HSE06 ΔSCF on r2SCAN geometries predicts that a Zn atom (neighbours O at 1.91, 1.96, 1.98, 2.10 and 2.27 Å; nearest metal Zn at 2.83 Å; 2.67 Å from the defect) at interstitial H (charge +1; as a hydroxyl; nearest metals In at 2.6 Å, In at 2.6 Å, Zn at 2.7 Å, Zn at 2.7 Å and In at 3.0 Å) in amorphous In-Ga-Zn-O (In:Ga:Zn = 5:1:6) (remark: not checked against measurements; a learned potential made the glass; without the cell's charged background, about 0.2 eV higher per unit of positive charge) has a core-level Zn 2p binding-energy shift (relative to its element's mean in the defect-free film) of -0.49 eV.